| formula | symmetry | case | theory | remark | result |
|---|---|---|---|---|---|
| breaking of the Si-N bond in a cluster model of SiBN, Si(OH)₃-NHBH₂, on reaction with H₃PO₄ in the aqueous phase | - | extra explicit H2O: 3, etchant: 1 mol/L, pathway: direct, no adduct | PBE0-D3(BJ)/SMD//B3LYP-D4 | this method missed its lab check; ωB97M-V's Si-N barriers are far below those from measured etch rates | Gibbs energy barrier at 25 °C (largest rise from the reactants or any minimum reached first) 101.9 kJ/mol; log10 of the Eyring rate per bond in s⁻¹ (25 °C, 1 mol/L of etchant) -5.1 |
| beta-Si₃N₄ | P6₃/m, #176 | Re_Si, total spin moment of 0 μB in the -1 charge state and 1 μB in the -2 charge state, with a metastable structure in the -2 charge state | HISS | one charge is never the lowest (negative U); such values missed their lab check | relaxation energy (charge -1, from the geometry of charge -2) 0.97 eV; Huang Rhys factor (charge -1, from the geometry of charge -2) 30; effective phonon energy (charge -1, along the -1/-2 configuration coordinate) 27 meV; relaxation energy (charge -2, from the geometry of charge -1) 0.80 eV; Huang Rhys factor (charge -2, from the geometry of charge -1) 26; effective phonon energy (charge -2, along the -1/-2 configuration coordinate) 24 meV |
| gas-phase reaction Ge(NMe2) → Ge + NMe2 | - | - | CCSD(T)//PBE0-D3(BJ) | not checked against measurements | bond dissociation enthalpy at 298 K 309.0 kJ/mol |
| diamond cubic Si | Fd-3m | Sb on Si's site next to interstitial C, charge +2, spin 1/2, about Cs symmetry, nucleus: Sb with 4 Si at 2.57 to 2.68 Å, part of the defect, 3.86 Å from the atom with the most spin | DD-PBE0 on HSE06 geometries | the isotropic part lacks core polarization | isotropic ¹²¹Sb hyperfine coupling a -16.4 MHz; axial ¹²¹Sb hyperfine coupling b (A∥ = a + 2b) 0.68 MHz |
| dried non-crystalline SiO₂ featuring exposed, strained Si sites and free OH groups at an areal density of 1.4 nm⁻² | - | reaction Ru(tmm)(CO)3 → Ru(tmm)(CO)2* + CO (Ru(tmm)(CO)3 = tricarbonyl(trimethylenemethane)ruthenium), supercell area of 1.45 nm² | optB88-vdW//r²SCAN+rVV10 | not checked against measurements; one patch of a glass that a learned potential made; the slab has a lower form | reaction energy (from the separated reactants to the adsorbed products) 0.57 eV; reaction energy (from the separated reactants to the separated products) 0.78 eV; desorption energy of the gaseous product 0.21 eV |
| aqueous conversion of [Cu(C2O4)(H2O)4] (octahedral, doublet, ligand bound by 2 carboxyl O) to [Cu(C2O4)(H2O)3] (square pyramidal, doublet, ligand bound by 2 carboxyl O) | - | balanced by liquid water; ligand, in any protonation state: oxalate | PBE0-D3(BJ)/SMD//B3LYP-D4 with no outer waters | not checked against measurements | standard Gibbs energy change at 25 °C -6.5 kJ/mol |
| a polycrystalline L12 Al3Sc interconnect line with a 1 nm nonconducting liner | - | trench twice as deep as wide, 295 K, diffuse walls, no grain boundaries | PBEsol + a Boltzmann-Landauer line model | not checked against measurements; some of the line model's inputs missed their lab checks | resistance per length (12 nm wide trench) 658 Ω/μm |
| gas-phase reaction between NbCl₅ and atomic H yielding NbCl₄ and HCl by abstraction | - | - | ωB97M-V//ωB97X-D3(BJ) | this method missed its lab check on activation energies | activation enthalpy at 298 K (from separated reactants, doublet path) 14.9 kJ/mol |